Calculated properties

formula	space group	theory	result
cotunnite-type magnesium hydride	-	DFT-r2SCAN	nearest neighbours (Mg–H) 1.97 Å
Rb3KIn2I6	C2/m	r²SCAN+rVV10	nearest neighbours (In–I) 3.50 Å; nearest neighbours (K–I) 3.50 Å; nearest neighbours (Rb–I) 3.61 Å
Ca$_2$Pd$_6$Sb	C2/m	DFT-r2SCAN	nearest neighbours (Pd–Sb) 2.57 Å; nearest neighbours (Ca–Pd) 3.00 Å
La$_6$As$_3$P$_2$S	C2/m	r²SCAN+rVV10	nearest neighbours (La–P) 2.99 Å; nearest neighbours (La–As) 3.04 Å; nearest neighbours (La–S) 3.04 Å